{"compound": "scission of surface-bound CHNH₂ into surface-bound NH₂ and CH on Co(0001)", "method": "harmonic transition-state theory on RPBE//rev-vdW-DF2", "log10 of the forward rate constant in s⁻¹ (200 °C)": 5.8, "log10 of the forward rate constant in s⁻¹ (300 °C)": 7.1, "log10 of the forward rate constant in s⁻¹ (400 °C)": 8.1, "log10 of the backward rate constant in s⁻¹ (300 °C, per site at unit coverages)": 2.4}
{"compound": "reaction Ru(acac)2(CO)2* + H* → Ru(acac)(CO)2* + Hacac* on Ru(0001)", "system": "Hacac: acetylacetone (enol), acac: acetylacetonate", "method": "harmonic transition-state theory on RPBE//rev-vdW-DF2", "remark": "a lower path, on which other bonds change too, may exist; only an estimate, as no saddle converged", "log10 of the forward rate constant in s⁻¹ (200 °C, per site at unit coverages)": 4.5, "log10 of the forward rate constant in s⁻¹ (300 °C, per site at unit coverages)": 6.3, "log10 of the forward rate constant in s⁻¹ (400 °C, per site at unit coverages)": 7.5, "log10 of the backward rate constant in s⁻¹ (300 °C, per site at unit coverages)": 4.6}
{"compound": "decomposition of adsorbed Al(acac)(CH₃CH(CH₂)CH₃)2 to adsorbed Al(CH₃CH(CH₂)CH₃)2 and adsorbed acetylacetonate on the Al/Co-terminated (110) surface of CoAl", "system": "acac: acetylacetonate", "method": "harmonic transition-state theory on optB88-vdW//rev-vdW-DF2", "remark": "the same calculation in rev-vdW-DF2 missed its lab check on barriers; the program warned about an electronic state; DFT didn't follow the whole path", "log10 of the forward rate constant in s⁻¹ (200 °C)": 3.2, "log10 of the forward rate constant in s⁻¹ (300 °C)": 5.0, "log10 of the forward rate constant in s⁻¹ (400 °C)": 6.2, "log10 of the backward rate constant in s⁻¹ (300 °C, per site at unit coverages)": 5.8, "log10 of the reaction probability per collision from the gas (300 °C)": 0.0}
{"compound": "reaction RuCl* + H* → Ru* + HCl* on Ru/Si-terminated CsCl-type RuSi(110)", "method": "harmonic transition-state theory on optB88-vdW//rev-vdW-DF2", "remark": "the same calculation in rev-vdW-DF2 missed its lab check on barriers", "log10 of the forward rate constant in s⁻¹ (200 °C, per site at unit coverages)": -3.1, "log10 of the forward rate constant in s⁻¹ (300 °C, per site at unit coverages)": -0.2, "log10 of the forward rate constant in s⁻¹ (400 °C, per site at unit coverages)": 1.8, "log10 of the backward rate constant in s⁻¹ (300 °C, per site at unit coverages)": 12.9}
{"compound": "reaction Hhfac* → hfac* + H* on Ir(211)", "system": "Hhfac: hexafluoroacetylacetone (enol), hfac: hexafluoroacetylacetonate", "method": "harmonic transition-state theory on r2SCAN+rVV10//rev-vdW-DF2", "remark": "the same calculation in rev-vdW-DF2 missed its lab check on barriers", "log10 of the forward rate constant in s⁻¹ (200 °C)": 5.7, "log10 of the forward rate constant in s⁻¹ (300 °C)": 6.9, "log10 of the forward rate constant in s⁻¹ (400 °C)": 7.9, "log10 of the backward rate constant in s⁻¹ (300 °C, per site at unit coverages)": 1.8, "log10 of the reaction probability per collision from the gas (300 °C)": 0.0}
{"compound": "reaction Ti(CH3CH(CH3)O)3* → Ti(CH3CH(CH3)O)2* + CH3CH(CH3)O* on N/Ti-terminated TiN(100)", "method": "harmonic transition-state theory on RPBE//rev-vdW-DF2", "log10 of the forward rate constant in s⁻¹ (200 °C)": -8.8, "log10 of the forward rate constant in s⁻¹ (300 °C)": -5.3, "log10 of the forward rate constant in s⁻¹ (400 °C)": -2.8, "log10 of the backward rate constant in s⁻¹ (300 °C, per site at unit coverages)": 2.4}
{"compound": "the reaction COH* → CO* + H* on Al-terminated Al3Ti(110)", "method": "harmonic transition-state theory on RPBE//rev-vdW-DF2", "log10 of the forward rate constant in s⁻¹ (200 °C)": 5.6, "log10 of the forward rate constant in s⁻¹ (300 °C)": 6.9, "log10 of the forward rate constant in s⁻¹ (400 °C)": 7.8, "log10 of the backward rate constant in s⁻¹ (300 °C, per site at unit coverages)": -1.5}
{"compound": "reaction Mo((CH3)3CN)(NH)* → Mo((CH3)3CN)N* + H* on Mo/N-terminated β-Mo2N(001)", "method": "harmonic transition-state theory on optB88-vdW//rev-vdW-DF2", "remark": "the same calculation in rev-vdW-DF2 missed its lab check on barriers; the program warned about an electronic state", "log10 of the forward rate constant in s⁻¹ (200 °C)": -1.5, "log10 of the forward rate constant in s⁻¹ (300 °C)": 1.0, "log10 of the forward rate constant in s⁻¹ (400 °C)": 2.8, "log10 of the backward rate constant in s⁻¹ (300 °C, per site at unit coverages)": 4.2}
{"compound": "surface decomposition of SiBrCl₃* to SiBrCl₂* + Cl* on the Si termination of TiSi₂(111) in the C54 phase", "method": "harmonic transition-state theory on RPBE//rev-vdW-DF2", "remark": "the reactant is unbound in this method, so this means little", "log10 of the forward rate constant in s⁻¹ (200 °C)": 3.3, "log10 of the forward rate constant in s⁻¹ (300 °C)": 4.9, "log10 of the forward rate constant in s⁻¹ (400 °C)": 6.1}
{"compound": "dissociation of adsorbed CH₄ into adsorbed CH₃ and H on the Al/Rh-terminated RhAl(110) surface", "method": "harmonic transition-state theory on rev-vdW-DF2", "remark": "this method missed its lab check on barriers", "log10 of the forward rate constant in s⁻¹ (200 °C)": 3.4, "log10 of the forward rate constant in s⁻¹ (300 °C)": 4.7, "log10 of the forward rate constant in s⁻¹ (400 °C)": 5.6, "log10 of the backward rate constant in s⁻¹ (300 °C, per site at unit coverages)": 7.9, "log10 of the reaction probability per collision from the gas (300 °C)": -6.7}
{"compound": "scission of surface-bound CH₃N(CH₂)NH₂ into surface-bound CH₃NCH₂ and NH₂ on Mo(110)", "method": "harmonic transition-state theory on RPBE//rev-vdW-DF2", "log10 of the forward rate constant in s⁻¹ (200 °C)": 10.6, "log10 of the forward rate constant in s⁻¹ (300 °C)": 11.1, "log10 of the forward rate constant in s⁻¹ (400 °C)": 11.5, "log10 of the backward rate constant in s⁻¹ (300 °C, per site at unit coverages)": -10.6}
{"compound": "the reaction CHCHCH* → C2H2* + CH* on Cu(111)", "method": "harmonic transition-state theory on rev-vdW-DF2", "remark": "this method missed its lab check on barriers", "log10 of the forward rate constant in s⁻¹ (200 °C)": -3.8, "log10 of the forward rate constant in s⁻¹ (300 °C)": -0.8, "log10 of the forward rate constant in s⁻¹ (400 °C)": 1.2, "log10 of the backward rate constant in s⁻¹ (300 °C, per site at unit coverages)": 7.0}
{"compound": "the reaction acac* → CH3C(O)CHC(CH2)O* + H* on Sc/Si-terminated ScSi(010) (axes c < a < b)", "system": "acac: acetylacetonate", "method": "harmonic transition-state theory on rev-vdW-DF2", "remark": "this method missed its lab check on barriers; the program warned about an electronic state", "log10 of the forward rate constant in s⁻¹ (200 °C)": 7.4, "log10 of the forward rate constant in s⁻¹ (300 °C)": 8.3, "log10 of the forward rate constant in s⁻¹ (400 °C)": 9.0, "log10 of the backward rate constant in s⁻¹ (300 °C, per site at unit coverages)": 3.1}
{"compound": "surface decomposition of CH₃C(C)N* to CH₂C(C)N* + H* on the Al termination of Al₃Ta(110)", "method": "harmonic transition-state theory on rev-vdW-DF2", "remark": "this method missed its lab check on barriers", "log10 of the forward rate constant in s⁻¹ (200 °C)": -1.3, "log10 of the forward rate constant in s⁻¹ (300 °C)": 1.0, "log10 of the forward rate constant in s⁻¹ (400 °C)": 2.7, "log10 of the backward rate constant in s⁻¹ (300 °C, per site at unit coverages)": 8.2}
{"compound": "reaction TaF* + H* → Ta* + HF* on N-terminated ε-TaN(10-11)", "method": "harmonic transition-state theory on r2SCAN+rVV10//rev-vdW-DF2", "remark": "the same calculation in rev-vdW-DF2 missed its lab check on barriers; freeing the products takes more than this barrier; a reactant or product has no intact minimum", "log10 of the forward rate constant in s⁻¹ (200 °C, per site at unit coverages)": -27.2, "log10 of the forward rate constant in s⁻¹ (300 °C, per site at unit coverages)": -20.1, "log10 of the forward rate constant in s⁻¹ (400 °C, per site at unit coverages)": -15.0}
{"compound": "scission of surface-bound HCOOH into surface-bound HCO and OH on Ni(111)", "method": "harmonic transition-state theory on RPBE//rev-vdW-DF2", "log10 of the forward rate constant in s⁻¹ (200 °C)": 0.8, "log10 of the forward rate constant in s⁻¹ (300 °C)": 2.7, "log10 of the forward rate constant in s⁻¹ (400 °C)": 4.1, "log10 of the backward rate constant in s⁻¹ (300 °C, per site at unit coverages)": 5.1, "log10 of the reaction probability per collision from the gas (300 °C)": -13.4}
{"compound": "surface reaction cyclo[CH₂CHCHCHCHCH](ads) → C₆H₆(ads) + H(ads) on Rh(211)", "method": "harmonic transition-state theory on rev-vdW-DF2", "remark": "this method missed its lab check on barriers", "log10 of the forward rate constant in s⁻¹ (200 °C)": 10.1, "log10 of the forward rate constant in s⁻¹ (300 °C)": 10.6, "log10 of the forward rate constant in s⁻¹ (400 °C)": 11.0, "log10 of the backward rate constant in s⁻¹ (300 °C, per site at unit coverages)": 4.1}
{"compound": "surface reaction WBr₅* + SiI₃* ⟶ WBr₄* + SiBrI₃* on the Si-terminated tetragonal WSi₂(112) slab", "method": "harmonic transition-state theory on optB88-vdW//rev-vdW-DF2", "remark": "the same calculation in rev-vdW-DF2 missed its lab check on barriers; only an estimate, as no saddle converged", "log10 of the forward rate constant in s⁻¹ (200 °C, per site at unit coverages)": 3.8, "log10 of the forward rate constant in s⁻¹ (300 °C, per site at unit coverages)": 5.3, "log10 of the forward rate constant in s⁻¹ (400 °C, per site at unit coverages)": 6.5}
{"compound": "the reaction TaCp2* → Ta(cyclo[CCHCHCHCH])(Cp)* + H* on Si-terminated TaSi2(10-12)", "method": "harmonic transition-state theory on r2SCAN+rVV10//rev-vdW-DF2", "remark": "the same calculation in rev-vdW-DF2 missed its lab check on barriers; the surface itself rearranges", "log10 of the forward rate constant in s⁻¹ (200 °C)": 8.7, "log10 of the forward rate constant in s⁻¹ (300 °C)": 9.4, "log10 of the forward rate constant in s⁻¹ (400 °C)": 9.9, "log10 of the backward rate constant in s⁻¹ (300 °C, per site at unit coverages)": -0.9}
{"compound": "conversion of Sc(CH₃CH(CH₂)CH₃)Br₂ + H to ScBr₂ + CH₃CH(CH₃)CH₃ (all species adsorbed) on the Al/Sc termination of Al₃Sc(111)", "method": "harmonic transition-state theory on RPBE//rev-vdW-DF2", "remark": "the saddle is only one stage's, and another may be higher; DFT didn't follow the whole path", "log10 of the forward rate constant in s⁻¹ (200 °C, per site at unit coverages)": 6.3, "log10 of the forward rate constant in s⁻¹ (300 °C, per site at unit coverages)": 7.5, "log10 of the forward rate constant in s⁻¹ (400 °C, per site at unit coverages)": 8.4, "log10 of the backward rate constant in s⁻¹ (300 °C, per site at unit coverages)": 4.4}
{"compound": "the reaction CH3I* → CH3* + I* on Al-terminated γ-TiAl(110)", "method": "harmonic transition-state theory on r2SCAN+rVV10//rev-vdW-DF2", "remark": "the same calculation in rev-vdW-DF2 missed its lab check on barriers; the slab's lower magnetic state isn't used", "log10 of the forward rate constant in s⁻¹ (200 °C)": 5.3, "log10 of the forward rate constant in s⁻¹ (300 °C)": 6.5, "log10 of the forward rate constant in s⁻¹ (400 °C)": 7.4, "log10 of the backward rate constant in s⁻¹ (300 °C, per site at unit coverages)": -3.9, "log10 of the reaction probability per collision from the gas (300 °C)": -4.8}
{"compound": "the reaction Al(Cp)* → Al* + (Cp)* on Al-terminated θ-CuAl2(001)", "method": "harmonic transition-state theory on r2SCAN+rVV10//rev-vdW-DF2", "remark": "the same calculation in rev-vdW-DF2 missed its lab check on barriers; no saddle was found on the path", "log10 of the forward rate constant in s⁻¹ (200 °C)": 5.5, "log10 of the forward rate constant in s⁻¹ (300 °C)": 6.6, "log10 of the forward rate constant in s⁻¹ (400 °C)": 7.5, "log10 of the backward rate constant in s⁻¹ (300 °C, per site at unit coverages)": 4.3, "log10 of the reaction probability per collision from the gas (300 °C)": 0.0}
{"compound": "scission of surface-bound Al(CH₃)₃Cl into surface-bound Al(CH₃)₂Cl and CH₃ on W(110)", "method": "harmonic transition-state theory on optB88-vdW//rev-vdW-DF2", "remark": "the same calculation in rev-vdW-DF2 missed its lab check on barriers; a bond is so stretched that an adsorbate may be little more than its pieces; the barrier may be far too high, as the path may not begin at the reactant's lowest pose; the path may not begin at the reactant's pose", "log10 of the forward rate constant in s⁻¹ (200 °C)": -0.7, "log10 of the forward rate constant in s⁻¹ (300 °C)": 1.9, "log10 of the forward rate constant in s⁻¹ (400 °C)": 3.7}
{"compound": "surface decomposition of SiH₂OH* to SiHOH* + H* on the Si termination of tetragonal-phase MoSi₂(112)", "method": "harmonic transition-state theory on rev-vdW-DF2", "remark": "this method missed its lab check on barriers; the barrier may be too low, as DFT didn't follow the whole path", "log10 of the forward rate constant in s⁻¹ (200 °C)": 6.1, "log10 of the forward rate constant in s⁻¹ (300 °C)": 7.4, "log10 of the forward rate constant in s⁻¹ (400 °C)": 8.2, "log10 of the backward rate constant in s⁻¹ (300 °C, per site at unit coverages)": 4.7}
{"compound": "elementary step cyclo[CH(SiI₃)CHCHCHCH]* → cyclo[CH(SiI₂)CHCHCHCH]* + I* over Si-terminated IrSi(011) (lattice parameters b < a < c)", "method": "harmonic transition-state theory on r2SCAN+rVV10//rev-vdW-DF2", "remark": "the same calculation in rev-vdW-DF2 missed its lab check on barriers", "log10 of the forward rate constant in s⁻¹ (200 °C)": 3.6, "log10 of the forward rate constant in s⁻¹ (300 °C)": 5.3, "log10 of the forward rate constant in s⁻¹ (400 °C)": 6.5, "log10 of the backward rate constant in s⁻¹ (300 °C, per site at unit coverages)": -15.1, "log10 of the reaction probability per collision from the gas (300 °C)": 0.0}
{"compound": "reaction AlCpI2* → AlI2* + (Cp)* on Al/Ir-terminated IrAl(110)", "method": "harmonic transition-state theory on r2SCAN+rVV10//rev-vdW-DF2", "remark": "the same calculation in rev-vdW-DF2 missed its lab check on barriers; further bonds break past the saddle", "log10 of the forward rate constant in s⁻¹ (200 °C)": 4.1, "log10 of the forward rate constant in s⁻¹ (300 °C)": 5.7, "log10 of the forward rate constant in s⁻¹ (400 °C)": 6.9, "log10 of the backward rate constant in s⁻¹ (300 °C, per site at unit coverages)": 8.4, "log10 of the reaction probability per collision from the gas (300 °C)": 0.0}